Simulation summary

* In2GaBi3 (P3m1): PET-OMAD-S (machine-learned potential) (remark: without LO-TO splitting) highest phonon wavenumber at q = 0 (without LO–TO splitting) 165 cm-1
* NaCl-type hafnium monoboride: revPBE (remark: without LO-TO splitting) highest phonon wavenumber at q = 0 (without LO–TO splitting) 446 cm-1
* NbNiSi (F-43m): revPBE V/N 15.3 A^3/atom
* cinnabar mercury telluride, at 2 GPa: GGA-PBEsol relative volume change -5.571 %
* Sr3Hf2TiO9 (P-3m1): GGA-PBEsol calculated band gap 2.70 eV
* Si2CO2 (I-4m2): PBE+D3(BJ) average electron effective mass 0.61 m_e
* Al4PAs2Sb (Cm): GGA-PBEsol harmonic average of the effective mass of holes over crystal directions 0.242 m_e, GH 37.35 GPa, E_VRH 94.99 GPa, polycrystalline Poisson's ratio ν (Hill average) 0.272, empirical Vickers hardness estimate 5.640 GPa
* Cd2PI (P3m1), +2% strain applied along the [11-20] axis: MACE-MPA-0 (machine-learned potential) frequency of the lowest Γ-point optical mode (negative values denote imaginary frequencies) 31.36 cm-1
* Ga5Mg (P-6m2): PET-MAD-S 1.6 (machine-learned potential) (remark: doubtful: it relaxed to a cell whose proportions differ from the given one's by over 8%) E_form 0.08 eV/atom
* germanium nitride (Ge3N4) (I-43d), (110)-plane biaxial strain: -0.75%: MACE-MPA-0 (machine-learned potential) V/N 11.7 A^3/atom
* lanthanum lutetium oxide (LaLuO3) (P3m1), +6.75% [0001]/[1-100] shear strain: GGA-PBEsol calculated band gap 3.98 eV; vs measured: unstrained LaLuO3 (perovskite, Pnma): optical gap = 5.6 eV
* CdCuMn2Sb2 (R3m): PET-OMat-S (machine-learned potential) bulk modulus 48 GPa
* SnAg (P63/mmc): r²SCAN ρ 8.124 g/cm^3, ⟨dNN⟩ 2.836 angstrom, unit-cell edge length a 4.383 angstrom, ⟨dNN⟩ (Ag site, 8-fold coordination) 2.862 angstrom
* Ni6MoZr (Pmm2): EAM (force field) frequency of the lowest Γ-point optical mode (negative values denote imaginary frequencies) 60.48 cm-1
* Hf2Y2O5Se2 (I4/mmm), at 4 GPa: GGA-PBEsol frequency of the lowest Γ-point optical mode (negative values denote imaginary frequencies) 51.04 cm-1, average high-frequency dielectric constant 5.855, direction-averaged n(0) 2.420
* Sr3BaF8 (Pm-3m): GGA-PBEsol average electron effective mass 0.51 m_e